{"compound": "pristine Ru(0001)", "system": "intact adsorbed H2S, θ = 0.99 nm⁻²", "method": "r²SCAN on r²SCAN+rVV10 geometries", "remark": "at best metastable, as a reacted form is lower", "electron work function (EWF) with adsorbate [eV]": 4.32}